DFT results

| Formula | Symmetry | Case | Theory | Remark | Result |
|---|---|---|---|---|---|
| RaCoN3 | C2/m | - | r2SCAN | - | V/N 19.8 Å³/atom |
| Cd3Hg3S5Se | P1 | Ga substituting for Hg (site 1 of 3), 1 in 9 | HSE06 | doubtful: it includes the strain energy of another functional's geometry | substitutional energy -0.52 eV |
| ZrCs<sub>2</sub>Cl<sub>4</sub>Br<sub>2</sub> | #12 | neutral Br vacancy (V<sub>Br</sub>), 36-site supercell, all Δμ = 0 relative to the elemental phases | HSE06 | doubtful: it includes the strain energy of another functional's geometry | formation energy 3.19 eV |
| ordered Cd<sub>0.25</sub>Zn<sub>0.75</sub>Se<sub>0.5</sub>Te<sub>0.5</sub> | #38 | As incorporated on the Te sublattice (As<sub>Te</sub>) (next to 2 Cd and 2 Zn), substituted fraction x = 1/8 | HSE06 | - | calculated width of the largest electronic gap close to E<sub>F</sub> 1.161 eV; calculated energy gap between occupied and unoccupied states 0.000 eV |
| GaAl<sub>2</sub>ScO<sub>6</sub> | #146 | Zn incorporated on the Al sublattice (Zn<sub>Al</sub>) (site 2 of 2), substituted fraction x = 1/8 | r2SCAN | - | M<sub>tot</sub> per cell 1 μ_B; highest spin moment of any atom 0.100 μ_B |
| beta-TaNO | P21/c | (100) surface, 9.8 Å film | WC | - | VBM depth below vacuum 6.63 eV |
| W2MoS6 | P1 | N substituting for S (site 5 of 6), 1 in 24 | r2SCAN+D3(BJ) | - | a 3.163 angstrom; cell parameter along the b axis 7.124 angstrom; lattice constant c 7.812 angstrom; ⟨d⟩ from the doped site to its 3 NNs 2.006 angstrom; change in cell volume per atom -1.262 % |
| RuLa<sub>3</sub> | #62 | Co incorporated on the Ru sublattice (Co<sub>Ru</sub>), substituted fraction x = 1/8 | HSE06 | - | substitutional energy 1.39 eV |
| Hf3S2Se2Te2 | C2 | sheet, 2 layers | rev-vdW-DF2 | doubtful: the gap is so narrow that the bands may be inverted | effective mass of electrons 0.34 m0 |
| Ni<sub>3</sub>Pt<sub>4</sub>Ta<sub>2</sub> | - | (001)-cut slab, slab thickness of about 8 Å, indexed in the ordered cell, Ni atoms nearest the surface replaced with Ru | v2-sregTM | - | WF 4.51 eV |
| Al<sub>2</sub>BPAs<sub>2</sub> | #156 | (11-20) slab, 7.5 Å thick | PBEsol | - | surface energy per unit area 0.49 J/m² |
| Co<sub>7</sub>Ti<sub>4</sub>Ge<sub>6</sub> | #229 | Ga incorporated on the Ti sublattice (Ga<sub>Ti</sub>), substituted fraction x = 1/8 | r2SCAN | - | substitutional energy 2.09 eV |
| InZnCsP<sub>2</sub> | #12 | - | HSE06 | - | a 13.60 angstrom; cell parameter along the b axis 4.209 angstrom; lattice constant c 10.12 angstrom; mass density 4.347 g cm⁻³; mean nearest-neighbor separation 2.720 angstrom; conventional unit cell angle β 98.50 degrees |
| HfNb2P | Cmcm | (010) surface, 4.9 Å film | r2SCAN | - | mean nearest-neighbor separation 2.580 angstrom; distance between the top and bottom atomic planes of the slab 3.622 angstrom; min. internuclear distance 2.557 angstrom |
| Rb2NaHoF6 | Fm-3m | - | HSE06 | doubtful | calculated width of the largest electronic gap close to E<sub>F</sub> 7.375 eV; calculated energy gap between occupied and unoccupied states 7.375 eV |
| Ga<sub>4</sub>N<sub>3</sub>P | - | (11-20)-cut slab, slab thickness of about 8 Å, indexed in the ordered cell, P atoms nearest the surface replaced with Sb | BEEF-vdW | - | VBM depth below vacuum 4.94 eV |
| PdPt<sub>2</sub>Cr | #123 | Ni incorporated on the Cr sublattice (Ni<sub>Cr</sub>), substituted fraction x = 1/8 | SevenNet-0 (machine-learned potential) | - | substitutional energy 0.52 eV |
| NiIrSi | #216 | (1 1 0) slab, 11.5 Å thick | r2SCAN | - | surface energy per unit area 2.24 J/m² |
| AuPdO<sub>2</sub> | #194 | In incorporated on the Au sublattice (In<sub>Au</sub>), substituted fraction x = 1/8 | r2SCAN | - | substitutional energy -1.11 eV |
| MnSrGe | #129 | (1 0 0) slab, 7.9 Å thick | HSE06 | doubtful | WF 2.86 eV |
| ZnPt<sub>9</sub>Fe<sub>2</sub> | #123 | - | r2SCAN | - | a 3.893 angstrom; lattice constant c 11.65 angstrom |
| Bi<sub>3</sub>Zn<sub>4</sub>Sr<sub>4</sub>AsF<sub>4</sub> | #107 | - | PBEsol | - | B<sub>0</sub> 48 GPa |
| Cr4Ru | I4/m | - | OFR2 | - | V/N 11.6 Å³/atom |
| V3Mo5N8 | P2/m | neutral N vacancy (site 3 of 4), 32-atom cell, from the pure elements | r2SCAN+SOC | doubtful: it includes the strain energy of another functional's geometry | formation energy 2.73 eV |
| ordered In<sub>0.2</sub>Ga<sub>0.8</sub>P<sub>0.8</sub>As<sub>0.2</sub> | #8 | (0 1 0) slab, 7.9 Å thick | HSE06 | - | calculated direct band gap 2.121 eV |
| discandium carbide | #166 | - | PBEsol | - | V/N 17.3 Å³/atom |
| ordered RbCl<sub>0.8</sub>I<sub>0.2</sub> | #12 | (0 1 0) slab, 9.4 Å thick | PBEsol | - | VBM depth below vacuum 5.28 eV |
| ordered W<sub>0.5</sub>Mo<sub>0.5</sub>S<sub>2</sub> | #35 | free-standing 2D crystal, thickness of 4 layers | BEEF-vdW | - | VBM depth below vacuum 5.59 eV |
| Ga<sub>2</sub>Ti<sub>6</sub>As | #189 | - | AM05 | - | density of electronic states g(E) within roughly 0.2 eV on either side of the Fermi level 0.812 states/eV per atom |
| niobium(IV) selenide | #194 | Pt incorporated on the Nb sublattice (Pt<sub>Nb</sub>) (site 2 of 2), substituted fraction x = 1/16 | HISS | doubtful: the cells may differ in a second way, such as a distortion that only some of them made, so their differences needn't come from the stated change | density of electronic states g(E) within roughly 0.4 eV on either side of the Fermi level 0.363 states/eV per atom |
| K2YSbSe4 | P2/m | N substituting for Se (next to 1 Sb and 2 Y), 1 in 16 | PBEsol | - | substitutional energy 2.73 eV |
| GaCu<sub>3</sub> | #221 | - | r2SCAN | - | V/N 12.1 Å³/atom |